r²SCAN gives Ba$_{7}$MgRu$_{16}$O$_{48}$ (space group P31m, #157) a calculated density of 5.25 g/cm^3, an energy above the convex hull of competing phases of 28 meV atom⁻¹ and a crystal binding energy relative to isolated atoms of 5.14 eV atom⁻¹. r²SCAN+rVV10 predicts that Sc$_{5}$O$_{6}$ (space group C2/m, #12) has a calculated density of 4.22 g/cm^3, an energy above the convex hull of competing phases of 72 meV atom⁻¹, a crystal binding energy relative to isolated atoms of 6.96 eV atom⁻¹ and a density of states at the Fermi energy of 0.35 per eV per atom.